Formula, System, Functional, Remark, "P 2p3/2 BE (vs. E_vac of the adsorbate-free surface, one-point calibration to experiment) [eV]"
bare a-Al2O3, "P atom (bonded to 3 H, and to Al of the surface) of intact adsorbed PH3, adsorbed at a surface density of 0.90 × 10¹⁴ per cm²", HSE06 ΔSCF on r²SCAN+rVV10 geometries, "its lab check passed, but had no case like this; one small patch, and a learned potential made the glass", 138.02